DFT results

r2SCAN predicts that an O atom (bonded to 3 In and 1 Zn; 3.17 Å from the defect) at an O vacancy holding one H (charge -1; as H on metal; the missing O was bonded to 1 Ga and 3 Zn; nearest metals Zn at 1.8 Å, Zn at 1.9 Å, Zn at 2.0 Å, Ga at 3.0 Å and In at 3.3 Å) in InGaZnO4 with an amorphous structure (remark: not checked against measurements; a learned potential made the glass; it may ionize in a larger cell; metals trap two of the electrons, and in HSE06 such forms are almost never as stable as charge +1; without the cell's charged background, about 0.2 eV higher per unit of positive charge; with the core hole its sign may differ) has an initial-state O 1s binding-energy shift (relative to its element's mean in the defect-free film) of -0.09 eV and an initial-state O 1s binding-energy shift (relative to the same atom without the defect) of -0.12 eV.